First-principles data

With RPBE against the same structure, we obtain for Pd2Ga [I4/mmm, #139] (compare: structure) a relative energy ΔE_RPBE with respect to the trial's reported lower-energy structure of 70 meV/atom.

With r2SCAN, we obtain for Mn4ON2 [P4_2/nmc, #137] a crystallographic density Dx of 5.13 g/cm^3, a signed distance to the hull of all other phases (positive above) of 149 meV/atom and an E_coh per atom of 4.43 eV per atom.

With r²SCAN, fully quasi-harmonic, we obtain for B2O3 [Cc, #9] a direction-averaged CLTE at room temperature (full QHA with r2SCAN) of 47.5 10⁻⁶/K. Measurements on B2O3 (amorphous) find a linear thermal expansion coefficient of 15 10⁻⁶/K (mean coefficient).

Calculations on Zr3RhIr2Sn3 [P-62c, #190] with r2SCAN yield an average volume per atom of 19.1 Å³ per atom.